Simulation summary

When a Zn atom (neighbours O at 1.97, 1.99, 2.02, 2.23 and 2.33 Å; nearest metal Zn at 2.78 Å; 3.89 Å from the defect) at interstitial H (charge +1; as a hydroxyl; nearest metals Ga at 2.3 Å, Ga at 2.4 Å, Zn at 2.6 Å, Zn at 2.6 Å and Ga at 2.9 Å) in InGaZnO<sub>4</sub> with an amorphous structure is calculated with LAK on r2SCAN geometries (remark: such values missed their lab check; a learned potential made the glass), the ⁶⁷Zn C_Q is 18.2 MHz and the quadrupole asymmetry parameter η is 0.04.
When a Zn atom (bonded to 3 O and 1 H; to 4 O without the defect; 1.56 Å from the defect) at an O vacancy holding one H (charge -1; as H on metal; the missing O was bonded to 1 In and 3 Zn; nearest metals Zn at 1.6 Å, Zn at 1.8 Å, In at 2.0 Å, Zn at 2.1 Å and Zn at 3.5 Å) in amorphous In-Ga-Zn oxide (In:Ga:Zn = 1:1:4) is calculated with HSE06 on r2SCAN geometries (remark: such values missed their lab check; a learned potential made the glass; it may ionize in a larger cell; metals trap two of the electrons, and in HSE06 such forms are almost never as stable as charge +1), the ⁶⁷Zn C_Q is 24.0 MHz.
When a Zn atom (bonded to 4 O; 2.74 Å from the defect) at an O vacancy holding one H (charge -1; as H on metal; the missing O was bonded to 2 In and 2 Zn; nearest metals Zn at 1.6 Å, In at 1.9 Å, Zn at 2.3 Å, In at 2.8 Å and Zn at 3.5 Å) in amorphous In-Ga-Zn oxide (In:Ga:Zn = 1:1:2) is calculated with LAK on r2SCAN geometries (remark: such values missed their lab check; a learned potential made the glass; metals trap two of the electrons, and in HSE06 such forms are almost never as stable as charge +1), the ⁶⁷Zn C_Q is 19.9 MHz.
We ran LAK on r2SCAN geometries on a Zn atom (bonded to 4 O at 1.91 to 2.11 Å) in a-In–Ga–Zn–O with cation ratio In:Ga:Zn = 1:3:6 (pristine, quenched model 4) (remark: such values missed their lab check; a learned potential made the glass) and found that its ⁶⁷Zn C_Q is 36.7 MHz.
We ran LAK on r2SCAN geometries on a Zn atom (bonded to 4 O; 3.98 Å from the defect) at interstitial H (charge -1; as H on metal; nearest metals Zn at 1.6 Å, Zn at 1.8 Å, Zn at 1.8 Å, Zn at 2.5 Å and Zn at 3.3 Å) in amorphous ternary oxide containing indium and zinc in a mole ratio of 1 to 3 (remark: such values missed their lab check; a learned potential made the glass; usually not the lowest form at this charge) and found that its ⁶⁷Zn C_Q is 24.0 MHz.
When a Zn atom (bonded to 4 O; 3.89 Å from the defect) at an O vacancy holding two H (charge 0; as two H on metals; the missing O was bonded to 2 Ga and 1 Zn; nearest metals Ga at 1.7 Å, Zn at 1.9 Å, Ga at 2.9 Å, Zn at 3.4 Å and Zn at 3.6 Å) in amorphous ternary oxide containing gallium and zinc in a mole ratio of 1 to 5 is calculated with HSE06 on r2SCAN geometries (remark: such values missed their lab check; a learned potential made the glass; includes a lasting rearrangement of the glass), the ⁶⁷Zn C_Q is -22.8 MHz.
When a Zn atom (bonded to 5 O; 2.63 Å from the defect) at interstitial H (charge -1; as H on metal; nearest metals Zn at 1.6 Å, Zn at 1.7 Å, Zn at 2.4 Å, Zn at 2.6 Å and Zn at 3.1 Å) in amorphous ternary oxide containing indium and zinc in a mole ratio of 1 to 5 is calculated with r2SCAN meta-GGA (remark: such values missed their lab check; a learned potential made the glass; usually not the lowest form at this charge), the ⁶⁷Zn C_Q is 25.5 MHz and the quadrupole asymmetry parameter η is 0.47.
We ran LAK on r2SCAN geometries on a Zn atom (neighbours O at 1.94, 1.96, 2.11 and 2.18 Å; H at 1.78 Å; nearest metal Ga at 3.00 Å; 1.77 Å from the defect) at an O vacancy holding one H (charge +1; as H on metal; the missing O was bonded to 2 In, 1 Ga and 1 Zn; nearest metals Zn at 1.8 Å, In at 2.0 Å, In at 2.1 Å, Ga at 2.8 Å and Ga at 3.5 Å) in a-In–Ga–Zn–O with cation ratio In:Ga:Zn = 3:1:2 (remark: such values missed their lab check; a learned potential made the glass) and found that its ⁶⁷Zn C_Q is -19.4 MHz and its quadrupole asymmetry parameter η is 0.53.